DFT results

Q: What does r2SCAN+rVV10 give for a Bi3Se4(0001) [R-3m]/TmAu(111) [Pm-3m] junction?
A: The work per unit area to separate the interface into two free surfaces is 2.84 J/m², the shortest interfacial contact distance is 2.72 Å and the Φ(Bi3Se4) − Φ(TmAu) is 1.95 eV.

Task: estimate the r2SCAN+rVV10 result for a Pt2Te3(0001) [R-3m]/Ag3Sn(100) [Pmmn] junction.
Answer: work per unit area to separate the interface into two free surfaces 0.747 J/m², shortest interfacial contact distance 2.83 Å and Φ(Pt2Te3) − Φ(Ag3Sn) 0.102 eV

Q: What does r2SCAN+rVV10 give for a CaCrO4(100) [I41/amd]/Ge(111) [Fd-3m] junction?
A: The work per unit area to separate the interface into two free surfaces is 0.866 J/m², the shortest interfacial contact distance is 1.88 Å and the interface dipole is 0.533 eV.

Q: What does r2SCAN+rVV10 give for Sn(100) deposited on bixbyite-structured In2O3(110) (remark: this method failed a lab check: a work of adhesion's change between two substrates)?
A: The reversible work per unit area to separate the interface into two free surfaces is 1.02 J/m², the work of adhesion W_ad (at most 2γ_metal) is 1.02 J/m² and the angle of contact is 44.5 °.